Simulation summary

gas-phase dissociative electron attachment e⁻ + TiEtCl2 → TiEtCl⁻ (rearranged) + Cl / CCSD(T)//ωB97X-D3(BJ) (remark: not checked against measurements; a ground state's spin is unsure) / thermochemical threshold energy at 0 K: 4.30 eV
oxidative addition reaction [Ru(tmm)(CO)<sub>2</sub>] + CH<sub>3</sub>OH → [RuH(CH<sub>3</sub>O)(tmm)(CO)<sub>2</sub>] in the gas phase, tmm: trimethylenemethane / transition-state theory with Eckart tunneling on r²SCAN-D4//ωB97X-D3(BJ) (remark: the same calculation in ωB97M-V missed its lab check on rates; may be far slower at low pressure) / log10 of the rate constant in cm³ molecule⁻¹ s⁻¹ (100 °C, high-pressure limit): -24.3 / log10 of the rate constant in cm³ molecule⁻¹ s⁻¹ (200 °C, high-pressure limit): -22.3 / log10 of the rate constant in cm³ molecule⁻¹ s⁻¹ (300 °C, high-pressure limit): -20.9 / log10 of the rate constant in cm³ molecule⁻¹ s⁻¹ (400 °C, high-pressure limit): -19.9
methylated a-SiO<sub>2</sub> slab modeling SiOCH, bearing 2.8 Si-CH<sub>3</sub> groups and 1.4 OH groups per nm², benzenethiol adsorbed, supercell area of 1.45 nm² / HSE06-D3(BJ)//r²SCAN+rVV10 (remark: not checked against measurements; one patch of a glass that a learned potential made; the slab may have a lower form) / molecular adsorption energy (negative if bound): -0.98 eV
Sc on free-standing graphene with an O_4 divacancy (O substituting rim carbons), at the saddle point for penetration through the sheet / r²SCAN+rVV10 / distance from the sheet's mid-plane: 0.33 Å / Bader charge of Sc: 1.87 e / Hirshfeld moment of Sc: 0.04 μB / net spin moment: 1 μB / shortest Sc-O distance: 1.95 Å / shortest Sc-C distance: 2.09 Å
bulk HfF4 (C2/c), etch reaction HfF4(s) + 3 CH3COOH(g) → HfF(CH3COO)3(g) + 3 HF(g) / HSE06-D3(BJ)//r²SCAN+rVV10 (remark: only r2SCAN+rVV10 has a lab check's verdict) / overall reaction energy per atom removed: 2.55 eV
amorphous indium gallium zinc oxide with an atomic ratio of In:Ga:Zn = 3:1:2, Zn atom (neighbours O at 1.95, 1.96 and 1.96 Å; nearest metal Ga at 2.89 Å; 1.72 Å from the defect) at an O vacancy holding one H (charge 0; as H on metal; the missing O was bonded to 3 In and 1 Ga; nearest metals Zn at 1.7 Å, Ga at 1.8 Å, In at 2.5 Å, Zn at 2.9 Å and Zn at 3.5 Å) / r²SCAN (remark: not checked against measurements; a learned potential made the glass; the isotropic part lacks core polarization; this form is never the stable one in HSE06) / isotropic ⁶⁷Zn hyperfine coupling: 159 MHz / principal ⁶⁷Zn hyperfine value (smallest in size): 151 MHz / principal ⁶⁷Zn hyperfine value (middle in size): 151 MHz / principal ⁶⁷Zn hyperfine value (largest in size): 176 MHz
clean AlAs(110), band of the rock of CH3 bonded to C (the 2nd highest in wavenumber of 3 such; 2 modes per cell) at the reacting site after the step AsH2C(CH3)3(g) → AsHC(CH3)3* + H* (at two bonded surface atoms (bare Al and bare As)), 1.4 nm² cell / rev-vdW-DF2 (remark: the product may have lower forms) / harmonic wavenumber (intensity-weighted mean): 1006 cm-1
interstitially incorporated O<sub>2</sub> molecule in amorphous-phase InGaZnO<sub>4</sub>, void-adjacent site whose q = 0 configuration is triplet O<sub>2</sub> with neither O metal-bound / HSE06 (remark: a learned potential made the glass; not checked against measurements, and a related check on crystals missed; one site in one model; includes a lasting rearrangement of the glass) / transition level below conduction band (0/-2): 0.38 eV / transition level below conduction band (0/-1): 0.37 eV / transition level below conduction band (-1/-2): 0.39 eV
RuO(Me-amd)* decomposition to RuO* and Me-amd* on Ru(10-11), Me-amd: N,N'-dimethylacetamidinate / harmonic transition-state theory on rev-vdW-DF2 (remark: this method missed its lab check on barriers) / log10 of the forward rate constant in s⁻¹ (200 °C): 7.6 / log10 of the forward rate constant in s⁻¹ (300 °C): 8.8 / log10 of the forward rate constant in s⁻¹ (400 °C): 9.6 / log10 of the backward rate constant in s⁻¹ (300 °C, per site at unit coverages): 8.2
monoclinic HfO<sub>2</sub>, Te<sub>O</sub> defect, O site, CN = 3 (Hf), d<sub>avg</sub> = 2.08 Å, M = 0 μB (q = 0), 1 μB (q = -1) / HSE06 (remark: the host also self-traps holes; such values missed their lab check) / emission width at 0 K (hole capture at charge -1): 0.49 eV
wurtzite ZnO (P63mc), Sb on Zn's site, charge +1, no free-carrier scattering, 1e20 defects/cm³, 300 K, relaxation-time approximation / HSE06 (partly with r²SCAN force constants) + T-matrix and Boltzmann transport (remark: the same calculation in r2SCAN missed its lab check on dopants that give free carriers; the defect's scattering is probably a little low) / phonon frequency (below which 50% of the heat is carried): 2.9 THz / phonon mean free path (below which 50% of the heat is carried): 28 nm
SiI3N(CH3)2 adsorbed on Si-terminated Mo3Si(110) / optB88-vdW//rev-vdW-DF2 (remark: the same calculation in rev-vdW-DF2 missed its lab check on binding energies; an adsorbate has partly split) / harmonic free energy of adsorption at 10 Pa (200 °C): -0.02 eV / harmonic free energy of adsorption at 10 Pa (300 °C): 0.29 eV / harmonic free energy of adsorption at 10 Pa (400 °C): 0.59 eV